DFT results

1. rearranged form of amorphous Al2O3 with F, one impact of a neutral 35 eV Ar atom, incident along the normal, aimed at a point 0.1 Å from the highest atom, which is F, on a line that passes 0.07 Å from F 1.3 Å above the top and 0.98 Å from Al at the top, slab at 0 K, depths below the host's highest atom, negative above it: r2SCAN molecular dynamics (remark: one trajectory, not a mean; a learned potential made the glass) kinetic energy of the projectile (at 1 fs) 35.01 eV, kinetic energy of the projectile (at 6 fs) 34.85 eV, kinetic energy of the projectile (at 11 fs) 32.79 eV, kinetic energy of the projectile (at 17.2 fs) 17.25 eV, kinetic energy of the projectile (at 18.3 fs) 13.59 eV, kinetic energy of the projectile (at 30.9 fs) 1.92 eV
2. clean (100) surface of silicon with buckled dimers in a p(2×2) arrangement, one impact of a neutral 50 eV Ne atom, incident along the normal, on a line that passes 1.79 Å from Si at the top and 0.84 Å from Si 1.4 Å below the top, slab at 0 K, depths below the host's highest atom, negative above it: r2SCAN molecular dynamics (remark: one trajectory, not a mean) kinetic energy of the projectile (at 17.9 fs) 32.39 eV, kinetic energy of the projectile (at 19.4 fs) 30.32 eV, kinetic energy of the projectile (at 47.3 fs) 15.64 eV, kinetic energy of the projectile (at 101.3 fs) 0.89 eV, kinetic energy of the projectile (at 299.3 fs) 0.25 eV, kinetic energy of the projectile (at 542.3 fs) 0.06 eV
3. clean (1̄11) surface of monoclinic HfO₂, one impact of a neutral 5 eV H atom, incident along the normal, on a line that passes 0.80 Å from O 1.2 Å below the top and 1.59 Å from Hf 1.2 Å below the top, slab at 0 K, at the moment of the greatest force on the projectile: r2SCAN molecular dynamics (remark: the total energy wasn't well conserved; one trajectory, not a mean) kinetic energy of the projectile 0.42 eV
4. reconstructed, unterminated β-Si₃N₄(0001) slab, one impact of a neutral 50 eV Ar atom, incident at 75° from the normal, on a line that passes 0.98 Å from N at the top and 1.38 Å from Si 0.6 Å below the top, slab at 0 K, depths below the host's highest atom, negative above it: r2SCAN molecular dynamics (remark: one trajectory, not a mean) kinetic energy of the projectile (at 25.9 fs) 49.72 eV, kinetic energy of the projectile (at 30.1 fs) 49.56 eV, kinetic energy of the projectile (at 53.9 fs) 38.24 eV, kinetic energy of the projectile (at 75 fs) 37.16 eV, kinetic energy of the projectile (at 99.2 fs) 37.63 eV, kinetic energy of the projectile (at 128.1 fs) 37.66 eV
5. Mo(110)(2×1)-O at half-monolayer coverage, threefold-hollow sites, one impact of a neutral 50 eV Ar atom, incident along the normal, aimed at a point 0.1 Å from the middle of the widest gap between the top atoms, on a line that passes 1.57 Å from Mo 0.1 Å below the top and 1.60 Å from Mo 0.1 Å below the top, slab at 0 K, depths below the host's highest atom, negative above it: r2SCAN molecular dynamics (remark: one trajectory, not a mean) kinetic energy of the projectile (at 28.3 fs) 21.46 eV, kinetic energy of the projectile (at 34.9 fs) 16.76 eV, kinetic energy of the projectile (at 39.4 fs) 2.28 eV, kinetic energy of the projectile (at 51.9 fs) 4.65 eV, kinetic energy of the projectile (at 76.1 fs) 6.39 eV, kinetic energy of the projectile (at 110 fs) 7.24 eV
6. a-SiO₂ (free OH areal density 1.4 nm⁻²), one impact of a neutral 5 eV F atom, incident along the normal, aimed at a point 0.1 Å from the highest Si atom, on a line that passes 1.28 Å from O at the top and 1.96 Å from H 0.1 Å above the top, slab at 0 K, depths below the host's highest atom, negative above it: r2SCAN molecular dynamics (remark: the total energy wasn't well conserved; one trajectory, not a mean; a learned potential made the glass) kinetic energy of the projectile (at 1.3 fs) 5.12 eV, kinetic energy of the projectile (at 9.9 fs) 5.33 eV, kinetic energy of the projectile (at 18.5 fs) 5.12 eV, kinetic energy of the projectile (at 28 fs) 2.95 eV, kinetic energy of the projectile (at 34 fs) 0.97 eV, kinetic energy of the projectile (at 47.5 fs) 0.85 eV